Formula, Symmetry, System, Method, Remark, Result
HfCp(NMe2)3 adsorbed on bare monoclinic HfO2(001), -, "undissociated, 0.95 molecules/nm²", rev-vdW-DF2//r²SCAN+rVV10, "not checked against measurements; partly dissociated, with a bond stretched by over 18%; the surface is metastable, as it has a lower form; a bond of the surface opens", adsorption energy (negative if bound) -3.29 eV
"α-Al₂O₃ (surface orientation (1-102), no adsorbates)", -, "ordered monolayer of the carboxylic acid C13H26O2 (R-COOH → RCOO* + H*, R = dodecyl, H* on a surface anion), Γ = 2.74 molecules nm⁻², 2/cell", BEEF-vdW on rev-vdW-DF2 geometries, not checked against measurements, reaction energy per molecule relative to the uncoated surface and gas-phase molecules (negative = favorable) -3.36 eV
single magnesium atom substituted into the ruthenium lattice 2.3 Å beneath the (10-11) face, -, -, BEEF-vdW on rescaled rev-vdW-DF2 geometries, the same calculation in rev-vdW-DF2 missed its lab check on pure metals, "E_sub (Mg replacing Ru, solid Mg and Ru as references) 0.63 eV; energy change on moving the impurity to this site from an equivalent site 4.4 Å below the surface 0.09 eV"
polar orthorhombic (Pca21) HfO2 with Y on 6.25% of the cation sites and compensating vacancies on 1.56% of the O sites, -, "(001) film at +3% biaxial strain, one quasi-random Hf30Y2O63 cell, uniform polarization reversal through the tetragonal structure", r²SCAN+rVV10, "not checked against measurements; the tetragonal structure is no minimum here, so the path may pass by others", "energy difference between the reversed and initial states at fixed dopant positions 15.2 meV per formula unit; ferroelectric polarization Ps along c, half of the total reversal 2P_s 37.3 μC/cm²"
indium gallium zinc oxide, "R3m, rhombohedral", Cd_In defect, DD-RSH-CAM, this charge state isn't settled, cadmium displacement from the lattice site in the +1 charge state 0.11 angstrom
4H-silicon carbide, -, "(Ga_Si + Cl_C) complex, 4H polytype, charge +1, spin 1/2, on the hexagonal site of C and the hexagonal site of Si, about Cs symmetry, nucleus: Ga with 3 C at 1.93 Å and 1 Cl at 2.36 Å, part of the defect, 3.9 Å from the atom with the most spin", DD-PBE0 on HSE06 geometries, "rough, as it's sensitive to the k-mesh; the isotropic part lacks core polarization", "isotropic hf interaction constant a of ⁶⁹Ga 5.70 MHz; b(⁶⁹Ga) (axial hf term, A∥ = a + 2b) 0.13 MHz"
isolated Fe adatom on the bare NiAl(110) surface, -, -, RPBE, the same calculation in r2SCAN+rVV10 missed its lab check on metal adatoms, adsorption energy relative to the free atom (negative = bound) -2.882 eV
C diffusion along the coincidence interface of Ir(111) with TiN(001), -, "matched at 16:11 surface cells, rotated by 4.3°, TiN strained by 3.6% and 0.3%", RPBE, the same calculation in r2SCAN missed its lab check; an idealized interface, "Q ∥ [-101] (incl. any defect formation) 2.07 eV; Q ∥ [1-21] (incl. any defect formation) 2.07 eV; change in diffusion activation energy from bulk to boundary (direction of lowest activation energy) 0.58 eV; effective boundary activation energy with segregation, Qgb + E_seg, minus the bulk activation energy (lowest-Q direction) -1.62 eV"
a-Al₃O₃N, -, "reaction Al-N + H2 → Al-H + H-N of one molecule with one Al-N bond, at one 2.04 Å bond picked for a low transition state, with the attacked Al bonded to 1 O and 3 N, and the leaving N to 4 Al at angles of 107°, 110° and 112° to the bond, in the product", r²SCAN+rVV10, a learned potential made the glass, attacked-Al Bader charge 2.38 e; net atomic charge of the leaving N from Bader analysis -2.01 e; atoms-in-molecules (AIM) net charge of the molecule's attacking hydrogen -0.74 e; atoms-in-molecules (AIM) net charge of the transferred hydrogen 0.38 e
a shorted capacitor of wurtzite AlN (0001) between TiC(110) electrodes, -, "8 cation planes thick, rock-salt TiC strained to fit the film, single domain", TASK on r²SCAN+rVV10 geometries, the same calculation in r2SCAN+rVV10 missed its lab check; an electrode reconstructed; an interface reacted; includes any change in the interface's bonding, ferroelectric modulation of the electron barrier height (polarisation away from minus towards the electrode) 0.47 eV
unsupported 5-cation-layer (111) slab cleaved from ferroelectric o-Hf₀.₅Zr₀.₅O₂ (Pca21), -, "[001] polar axis, layer-by-layer Hf/Zr ordering, peroxide-type O adsorption on both faces (4 added O per face per 45 Å²)", r²SCAN+rVV10, not checked against measurements, "vacuum-level shift on going from the negatively to the positively polarised face -1.13 eV; change in ionization potential relative to the bare film (from the bulk VBM, averaged over both surfaces) 0.75 eV"
reaction Cu(hfac)(cod)* → Cu(hfac)* + cod* on Al-terminated θ-CuAl2(001) precovered with 21.9 Cu per nm², -, "1.83 nm² cell, cod: 1,5-cyclooctadiene, hfac: hexafluoroacetylacetonate", optB88-vdW//rev-vdW-DF2, "the same calculation in rev-vdW-DF2 missed its lab check on clean surfaces' barriers; the surface itself rearranges; the layer rearranges into a lower form than its reference; an adsorbed state may be short-lived; it may split as it lands; the barrier may be far too high, as the path may not begin at the reactant's lowest pose; counts from the reactant's rearranged layer; the top may be too high, as its layer is in a higher form than the reactant's; the layer is metastable; only an estimate, as no saddle converged", activation energy from the adsorbed reactant 0.48 eV
"Ti at the Ir/TaN coincidence phase boundary, (111) plane of Ir against the Ta-terminated (0001) plane of WC-type TaN", -, "areal solute density 1/1.02 nm⁻², commensurate 16:13 surface cells, θ = 13.9°, ε(TaN) = 2.7%, 2.7%", DFT-r2SCAN, "not checked against measurements; an idealized interface, with no sites tried inside the TaN; the host has moments that may be an artifact; the conductor would break within itself first", "E_seg^FS, solute from a bulk substitutional site in Ir to the Ir fracture surface (negative = binding) -0.27 eV"
the reaction CH2CC* → CHCC* + H* on Hf/N-terminated HfN(100), -, -, optB88-vdW//rev-vdW-DF2, the same calculation in rev-vdW-DF2 missed its lab check, activation energy from the adsorbed reactant 1.25 eV
c-indium(III) oxide, -, "(V_In + Mo_In) complex, 6-fold O-coordinated In site (mean distance 2.18 Å) and 6-fold O-coordinated In site (mean distance 2.19 Å), total magnetic moment 1 μB for q = +1 and 0 μB for q = 0", DFT-r2SCAN, one charge is never the lowest (negative U); such energies were too low in their lab check, vertical emission energy for radiative electron capture at charge state +1 0.43 eV
SiO₂/Si(001) structure after nitridation, -, "Si dangling bond (backed by three O) with added OH (charge 0; 5.4 Å into the amorphous SiO2 from the interface; nearest its centre are O at 0.4 Å, H at 1.0 Å and Si at 1.3 Å) in a stack", PBEsol on HSE06 geometries, atoms' shifts narrowly missed their lab check; one small model of the interface, "initial-state contribution to the defect-induced Si 2p binding-energy shift of an atom 1.3 Å from the defect's center 0.29 eV; defect-induced ΔEB(O 1s) (initial state, one atom 2.3 Å from the defect center, lower of 2 distinct values there) -0.01 eV; defect-induced initial-state O 1s binding-energy shift for one atom 2.3 Å from the defect center (higher-valued of 2 site types at that distance) 0.06 eV; initial-state contribution to the defect-induced O 1s binding-energy shift of an atom 2.4 Å from the defect's center -0.05 eV; initial-state contribution to the defect-induced O 1s binding-energy shift of an atom 2.8 Å from the defect's center 0.42 eV; initial-state contribution to the defect-induced O 1s binding-energy shift of an atom 3.0 Å from the defect's center -0.13 eV"